HSE06 predicts that N on O's site near the interface of SiO2 on Si(001) (2-coordinated site (all Si) in amorphous SiO2, 5.5 Å away from interface 2) (remark: one site in one model; this method missed its lab check) has an isotropic N-14 hyperfine coupling of the atom with the most spin (charge state 0) of 21.4 MHz.
HSE06 gives an O vacancy–NH complex near the amorphous SiO2/amorphous InGaZnO4 interface (model 2) (1.3 angstroms inside the InGaZnO4 (amorphous) from interface 2) (remark: one site in one model; the passivant doesn't stay bonded at the defect; the defect moves or rebonds away from this site; this method missed its lab check) an isotropic N-14 hyperfine coupling of the atom with the most spin (charge state +5) of 43.0 MHz.
HSE06 gives N substituting for O close to the interface of SiO2 with the polar 4H-SiC surfaces (0.9 Å deep in amorphous SiO2 measured from interface 1, SiO2 on the (0001) Si face of 4H-SiC, site bonded to 2 Si atoms) (remark: one site in one model; this method missed its lab check) an isotropic N-14 hyperfine coupling of the atom with the most spin (charge state 0) of 23.7 MHz.
HSE06 predicts that an Al vacancy in the interfacial region of pseudomorphic Al0.25Ga0.75N on GaN(0001) (interface 1 (Ga-polar (0001) GaN vs Al0.25Ga0.75N), 4.2 Å into Al0.25Ga0.75N, 4 N nearest neighbours) (remark: one site in one model; this method missed its lab check) has an isotropic N-14 hyperfine coupling of the atom with the most spin (charge state 0) of 12.8 MHz.
HSE06 gives N on O's site with added H near the interface of amorphous Al2O3 on ZnO(11-20) (2.3 Å into the ZnO from interface 1) (remark: one site in one model; the passivant doesn't stay bonded at the defect; this method missed its lab check) an isotropic N-14 hyperfine coupling of the atom with the most spin (charge state +3) of 35.0 MHz.
HSE06 gives a V_N–2F complex near the interface of Si3N4 on the polar GaN faces (interface 2 between GaN (N face, (000-1)) and amorphous Si3N4, 1.4 Å into the Si3N4) (remark: one site in one model; this method missed its lab check) an isotropic N-14 hyperfine coupling of the atom with the most spin (charge state +2) of 35.6 MHz.